| Compound | Case | Method | Remark | Result |
|---|---|---|---|---|
| silicon (100) surface, 2×1 dimer reconstruction, with one chlorine atom on each dimer atom | HfCl4 adsorbed, slab cell with a surface area of 1.18 nm² | transition-state theory on HSE06-D3(BJ)//r2SCAN+rVV10 | not checked against measurements | log10 of the rate constant for non-dissociative desorption in s⁻¹ at 150 °C 12.2; log10 of the rate constant for non-dissociative desorption in s⁻¹ at 250 °C 13.0 |
| amorphous HfO2 with 6.7 OH/nm² | tetrakis(dimethylamido)hafnium adsorbed on a full inhibitor layer of butanethiol (bound by BuSH + OH* → C4H9S* + H2O; 3.3 per nm²), less one molecule per cell,, slab cell with a surface area of 1.19 nm² | transition-state theory on ωB97M-V//r2SCAN+rVV10 | not checked against measurements; one patch of a glass that a learned potential made; with estimated vibrations | log10 of the rate constant for non-dissociative desorption in s⁻¹ at 150 °C 9.4; log10 of the rate constant for non-dissociative desorption in s⁻¹ at 250 °C 12.0 |
| methylated amorphous SiO2 with 2.8 Si-CH3/nm² and 1.4 OH/nm² (model of SiOCH) | MoCl5 adsorbed on a full inhibitor layer of (dimethylamino)trimethylsilane (bound by SiMe3(NMe2) + H* → SiC3H9* + C2H7N; 0.7 per nm²), slab cell with a surface area of 1.45 nm² | transition-state theory on optB88-vdW//r2SCAN+rVV10 | not checked against measurements; one patch of a glass that a learned potential made; the slab may have a lower form; with estimated vibrations | log10 of the rate constant for non-dissociative desorption in s⁻¹ at 250 °C 10.8; log10 of the rate constant for non-dissociative desorption in s⁻¹ at 400 °C 12.1; log10 of the rate constant for non-dissociative desorption in s⁻¹ at 550 °C 12.9 |
| clean Cu(111) | tricarbonyl(trimethylenemethane)ruthenium adsorbed on a full inhibitor layer of 1-octanethiol (bound by OctSH → C8H17S* + ½ H2; 6.1 per nm²), less one molecule per cell,, slab cell with a surface area of 1.48 nm² | transition-state theory on rev-vdW-DF2//r2SCAN+rVV10 | not checked against measurements; with estimated vibrations | log10 of the rate constant for non-dissociative desorption in s⁻¹ at 150 °C 12.9 |
| clean W(110) | tetrakis(dimethylamido)hafnium adsorbed on a full inhibitor layer of HCOOH (bound by HCOOH → CHO2* + ½ H2; 7.4 per nm²), less one molecule per cell,, slab cell with a surface area of 1.48 nm² | transition-state theory on rev-vdW-DF2//r2SCAN+rVV10 | not checked against measurements; a better pose may have been missed; with estimated vibrations | log10 of the rate constant for non-dissociative desorption in s⁻¹ at 150 °C 11.6 |
| bare Ru(0001) | tetrakis(tert-butoxo)hafnium adsorbed on a full inhibitor layer of trimethoxy(propyl)silane (bound by Si(nPr)(OMe)3 → SiC6H15O3* + ½ H2; 1.9 per nm²), 1.57 nm² cell | transition-state theory on rev-vdW-DF2//r2SCAN+rVV10 | not checked against measurements; with estimated vibrations | log10 of the rate constant for non-dissociative desorption in s⁻¹ at 150 °C 12.3 |
| bare TiN(100) | bis(cyclopentadienyl)dihydridomolybdenum adsorbed on a full inhibitor layer of butanethiol (bound by BuSH → C4H9S* + ½ H2; 5.6 per nm²), less one molecule per cell,, 1.78 nm² cell | transition-state theory on optB88-vdW//r2SCAN+rVV10 | not checked against measurements; the reference layer relaxed to a lower form; with estimated vibrations | log10 of the rate constant for non-dissociative desorption in s⁻¹ at 150 °C 10.4; log10 of the rate constant for non-dissociative desorption in s⁻¹ at 250 °C 11.7; log10 of the rate constant for non-dissociative desorption in s⁻¹ at 350 °C 12.5 |
| amorphous Al2O3 with 7.2 OH/nm² | tricarbonyl(trimethylenemethane)ruthenium adsorbed on a full inhibitor layer of aniline (bound by aniline + OH* → C6H6N* + H2O; 4.5 per nm²), less one molecule per cell,, slab cell with a surface area of 1.11 nm² | transition-state theory on HSE06-D3(BJ)//r2SCAN+rVV10 | not checked against measurements; one patch of a glass that a learned potential made; the slab has a lower form; with estimated vibrations | log10 of the rate constant for non-dissociative desorption in s⁻¹ at 150 °C 12.5 |
| β-Si3N4(0001) with 6.0 OH and 6.0 NH per nm², carrying the product of O-H* + MoF6 → O-MoF5* + HF | H2 adsorbed, 1.50 nm² cell | transition-state theory on HSE06-D3(BJ)//r2SCAN+rVV10 | not checked against measurements; the slab has a lower form | log10 of the rate constant for non-dissociative desorption in s⁻¹ at 250 °C 12.9; log10 of the rate constant for non-dissociative desorption in s⁻¹ at 350 °C 12.9; log10 of the rate constant for non-dissociative desorption in s⁻¹ at 450 °C 12.8 |
| amorphous Ta2O5 with 4.7 OH/nm² | tetrakis(dimethylamido)hafnium adsorbed on a full inhibitor layer of (dimethylamino)trimethylsilane (bound by SiMe3(NMe2) + H* → SiC3H9* + C2H7N; 3.9 per nm²), less one molecule per cell,, slab cell with a surface area of 1.27 nm² | transition-state theory on HSE06-D3(BJ)//r2SCAN+rVV10 | not checked against measurements; one patch of a glass that a learned potential made; the slab has a lower form; with estimated vibrations | log10 of the rate constant for non-dissociative desorption in s⁻¹ at 150 °C 12.1 |